Simulation summary

formula & symmetry & system & method & remark & result \\
\hline
B1 La7 & P$\bar{3}$1m, #162 & - & r²SCAN & the magnetic order is undecided & max. atomic moment 0.18 μB; saturation magnetization 0.00 T; abs((N_↑ − N_↓)/(N_↑ + N_↓)) at E$_{F}$ 15 %; ferromagnetic stabilization energy relative to the lowest competing magnetic order 0.0 meV per magnetic atom \\
MnVN & P4/nmm & - & r²SCAN & - & shear elastic modulus 131 GPa; modulus of elasticity 315 GPa \\
DyAl2PBr6 & Cm & - & r²SCAN+rVV10 & 4f moments left out & magnetic moment 0.00 μB per atom \\
Al2 Fe2 Si3 & Fmm2, #42 & - & r²SCAN & - & E$_{form}$ 0.01 eV/atom \\
Al2O2(CO3) & P-1 & - & HSE06+D3 & - & volume per atom 10.2 Å³/atom \\
Cu5 Y3 & Cmcm, #63 & - & r²SCAN & - & magnetic moment 0.00 μB per atom \\
Th2COSe & P3m1 & (01-11) surface & r²SCAN & may be polar & surface formation energy 0.98 J m-2 \\
As2 Mn1 Zn2 & R$\bar{3}$m, #166 & double counting: fixed, bands: r2scan, kelvin: 600 & r²SCAN+DMFT at 600 K with a fixed double counting & - & relative DMFT spectral weight of the magnetic ions at the poorer gap edge (taken as 0 for no gap or a gap set by a wide band) 0.00 %; DMFT average long-lived local moment per Mn atom 4.28 μB \\